| compound | case | theory | remark | (0/-1) charge transition level above the a-InGa₃Zn₂O₈ VBM [eV] |
|---|---|---|---|---|
| Sn_Ga near the a-HfO₂/a-InGa₃Zn₂O₈ interface | 1.2 Å into the amorphous InGa3Zn2O8 from interface 1 | HISS | one site in one model; a metastable level in HSE06; the glass itself may hold the carrier; includes a wider rearrangement of the stack; the same calculation in HSE06 missed its lab check | 3.56 |